At the r2SCAN level, Sr2TlAtO6 [R3, #146] shows an electron mass (in the ab plane) of 0.38 m_e and an electron mass (along c) of 0.42 m_e. According to r2SCAN+rVV10, C8H8O4W [Aea2] has an electron mass (along c) of 0.98 m_e and an electron mass (along b) of 4.5 m_e. According to r2SCAN+rVV10, Tl2ReOCl5 [I4mm] has an electron mass (in the ab plane) of 2.3 m_e and an electron mass (along c) of 2.1 m_e. According to r2SCAN, CaHfAs2O8 [C2/m, #12] has an electron mass (along b) of 0.49 m_e, an electron mass (at 2° from a) of 0.92 m_e and an electron mass (at 2° from the normal to the ab plane) of 2.6 m_e. At the r2SCAN+rVV10 level, CsHBrCl [Ima2, #46] shows an electron mass (along a) of 0.40 m_e, an electron mass (along c) of 0.45 m_e and an electron mass (along b) of 0.46 m_e. At the r2SCAN+rVV10 level, C18H30O24Zn3 [C2, #5] shows an electron mass (along c) of 10 m_e. At the r2SCAN+U level, Mn2Sr3O8 [R-3m, #166] shows an electron mass (in the ab plane) of 2.7 m_e and an electron mass (along c) of 14 m_e. According to r2SCAN+rVV10, K3Nd(C2O4)3·3H2O [P-1, #2] has an electron mass (at 9° from [10−1]) of 28 m_e and an electron mass (along [101]) of 29 m_e.